Simulation summary

- tetragonal FePt7Si2 (I4/mmm, no. 139): PBEsol volume 14.9 Å³/atom
- tetragonal MnCoAl2 (P4/mmm, no. 123): PET-OMat-S (machine-learned potential) volume 12.2 Å³/atom